Simulation summary

amorphous InGaZnO4, O atom (neighbours Ga at 1.87 Å (which has 3 O), In at 2.12 Å (6 O), In at 2.21 Å (6 O); 3.26 Å from the defect) at an O vacancy holding one H (charge 0; as H on metal; the missing O was bonded to 2 Ga and 1 Zn; nearest metals Zn at 1.8 Å, Ga at 1.9 Å, Ga at 1.9 Å, Zn at 3.2 Å and In at 3.3 Å)
functional: LAK on r2SCAN geometries
remark: a learned potential made the glass; it may ionize in a larger cell; this form is never the stable one in HSE06
integrated s spin density within the atom's PAW sphere: 0.006 electrons
p-projected spin density integrated over the atomic PAW sphere: 0.032 electrons